Simulation summary

Q: What does scalar-relativistic r2SCAN give for the isolated neutral K–Lu diatomic system (for the lowest-energy unrestricted determinant found)?
A: The difference between the numbers of majority- and minority-spin electrons at 1.8 Å is 2, the difference between the numbers of majority- and minority-spin electrons at 2 Å is 2, the difference between the numbers of majority- and minority-spin electrons at 2.2 Å is 2, the difference between the numbers of majority- and minority-spin electrons at 2.4 Å is 2, the difference between the numbers of majority- and minority-spin electrons at 2.6 Å is 2 and the difference between the numbers of majority- and minority-spin electrons at 2.8 Å is 2.

Task: estimate the scalar-relativistic CCSD(T) result for the isolated neutral P–Pd diatomic system (for the lowest-energy unrestricted determinant found) (remark: unlike r2SCAN's).
Answer: difference between the numbers of majority- and minority-spin electrons at 0.3 Å 1, difference between the numbers of majority- and minority-spin electrons at 1.5 Å 1, difference between the numbers of majority- and minority-spin electrons at 1.6 Å 1 and difference between the numbers of majority- and minority-spin electrons at 1.8 Å 1

Task: estimate the scalar-relativistic r2SCAN result for an isolated pair of neutral N and Cr atoms (lowest electronic state found, spin-unrestricted).
Answer: difference between the numbers of majority- and minority-spin electrons at 1.4 Å 3

Q: What does scalar-relativistic r2SCAN give for the isolated neutral Ne–Mg diatomic system (for the lowest-energy unrestricted determinant found)?
A: The difference between the numbers of majority- and minority-spin electrons at 2.6 Å is 0.00, the difference between the numbers of majority- and minority-spin electrons at 2.8 Å is 0.00, the difference between the numbers of majority- and minority-spin electrons at 3 Å is 0.00 and the difference between the numbers of majority- and minority-spin electrons at 3.25 Å is 0.00.

Q: What does scalar-relativistic LDA give for an isolated pair of neutral Co and Tc atoms (lowest electronic state found, spin-unrestricted) (remark: unlike r2SCAN's)?
A: The difference between the numbers of majority- and minority-spin electrons at 0.35 Å is 0.00, the difference between the numbers of majority- and minority-spin electrons at 0.6 Å is 2, the difference between the numbers of majority- and minority-spin electrons at 1.5 Å is 0.00 and the difference between the numbers of majority- and minority-spin electrons at 2 Å is 4.

Task: estimate the scalar-relativistic LDA result for the isolated neutral Sc–Sr diatomic system (for the lowest-energy unrestricted determinant found) (remark: unlike r2SCAN's).
Answer: difference between the numbers of majority- and minority-spin electrons at 0.7 Å 1, difference between the numbers of majority- and minority-spin electrons at 0.8 Å 1, difference between the numbers of majority- and minority-spin electrons at 2.6 Å 3, difference between the numbers of majority- and minority-spin electrons at 2.8 Å 3 and difference between the numbers of majority- and minority-spin electrons at 3 Å 3

Task: estimate the scalar-relativistic LDA result for the isolated neutral Rb–Cs diatomic system (for the lowest-energy unrestricted determinant found) (remark: unlike r2SCAN's).
Answer: difference between the numbers of majority- and minority-spin electrons at 1.3 Å 2

Q: What does scalar-relativistic MP2 give for the isolated neutral Ga–Nb diatomic system (for the lowest-energy unrestricted determinant found) (remark: less sure, as one determinant describes the pair poorly; unlike r2SCAN's)?
A: The difference between the numbers of majority- and minority-spin electrons at 1.8 Å is 0.00.

Q: What does scalar-relativistic r2SCAN give for an isolated pair of neutral Cd and Ta atoms (lowest electronic state found, spin-unrestricted)?
A: The difference between the numbers of majority- and minority-spin electrons at 1 Å is 5, the difference between the numbers of majority- and minority-spin electrons at 1.1 Å is 5, the difference between the numbers of majority- and minority-spin electrons at 1.2 Å is 5, the difference between the numbers of majority- and minority-spin electrons at 1.3 Å is 5, the difference between the numbers of majority- and minority-spin electrons at 1.4 Å is 5 and the difference between the numbers of majority- and minority-spin electrons at 1.5 Å is 5.

Task: estimate the scalar-relativistic ωB97M-V result for the isolated neutral Sr–Xe diatomic system (for the lowest-energy unrestricted determinant found) (remark: unlike r2SCAN's).
Answer: difference between the numbers of majority- and minority-spin electrons at 0.4 Å 0.00, difference between the numbers of majority- and minority-spin electrons at 0.5 Å 2 and difference between the numbers of majority- and minority-spin electrons at 1.3 Å 2

Q: What does scalar-relativistic r2SCAN give for the isolated neutral O–Re diatomic system (for the lowest-energy unrestricted determinant found)?
A: The difference between the numbers of majority- and minority-spin electrons at 0.5 Å is 1, the difference between the numbers of majority- and minority-spin electrons at 0.6 Å is 1, the difference between the numbers of majority- and minority-spin electrons at 0.7 Å is 1, the difference between the numbers of majority- and minority-spin electrons at 0.8 Å is 1, the difference between the numbers of majority- and minority-spin electrons at 0.9 Å is 1 and the difference between the numbers of majority- and minority-spin electrons at 1 Å is 1.

Q: What does scalar-relativistic PBE0 give for the isolated neutral He–La diatomic system (for the lowest-energy unrestricted determinant found) (remark: unlike r2SCAN's)?
A: The difference between the numbers of majority- and minority-spin electrons at 0.1 Å is 3, the difference between the numbers of majority- and minority-spin electrons at 0.15 Å is 1, the difference between the numbers of majority- and minority-spin electrons at 0.5 Å is 1, the difference between the numbers of majority- and minority-spin electrons at 2.4 Å is 1, the difference between the numbers of majority- and minority-spin electrons at 2.6 Å is 1 and the difference between the numbers of majority- and minority-spin electrons at 2.8 Å is 1.

Q: What does scalar-relativistic r2SCAN give for an isolated pair of neutral Mg and Ni atoms (lowest electronic state found, spin-unrestricted)?
A: The difference between the numbers of majority- and minority-spin electrons at 0.45 Å is 0.00, the difference between the numbers of majority- and minority-spin electrons at 0.5 Å is 0.00, the difference between the numbers of majority- and minority-spin electrons at 0.6 Å is 2, the difference between the numbers of majority- and minority-spin electrons at 0.7 Å is 2, the difference between the numbers of majority- and minority-spin electrons at 0.8 Å is 2 and the difference between the numbers of majority- and minority-spin electrons at 0.9 Å is 2.

Task: estimate the scalar-relativistic MP2 result for the isolated neutral Xe–Pt diatomic system (for the lowest-energy unrestricted determinant found) (remark: unlike r2SCAN's).
Answer: difference between the numbers of majority- and minority-spin electrons at 0.7 Å 2

Task: estimate the scalar-relativistic r2SCAN result for the isolated neutral Fe–Ba diatomic system (for the lowest-energy unrestricted determinant found).
Answer: difference between the numbers of majority- and minority-spin electrons at 0.9 Å 0.00, difference between the numbers of majority- and minority-spin electrons at 1 Å 0.00, difference between the numbers of majority- and minority-spin electrons at 1.1 Å 0.00, difference between the numbers of majority- and minority-spin electrons at 1.2 Å 0.00, difference between the numbers of majority- and minority-spin electrons at 1.3 Å 0.00 and difference between the numbers of majority- and minority-spin electrons at 1.4 Å 0.00

Q: What does scalar-relativistic Hartree-Fock give for an isolated pair of neutral Ni and Tl atoms (lowest electronic state found, spin-unrestricted) (remark: unlike r2SCAN's)?
A: The difference between the numbers of majority- and minority-spin electrons at 0.8 Å is 3, the difference between the numbers of majority- and minority-spin electrons at 1.2 Å is 3, the difference between the numbers of majority- and minority-spin electrons at 1.3 Å is 3, the difference between the numbers of majority- and minority-spin electrons at 1.4 Å is 3, the difference between the numbers of majority- and minority-spin electrons at 1.5 Å is 3 and the difference between the numbers of majority- and minority-spin electrons at 1.6 Å is 3.